First-principles data

crystal, system, method, remark, minimum Bi–Bi distance within the cluster [Å], min. distance to a surface nitrogen atom [Å], Σq_Bader over the cluster atoms [e], net Hirshfeld spin moment of the cluster [μ_B], adhesion energy relative to the free cluster frozen in its supported geometry (positive = bound) [eV]
supported cluster of 6 bismuth atoms on bare β-Si3N4(0001), most stable of the structures adsorbed flat, r2SCAN+rVV10, "the surface is metastable, as it has a lower form", 3.16, 2.18, 2.63, 0.0, 15.86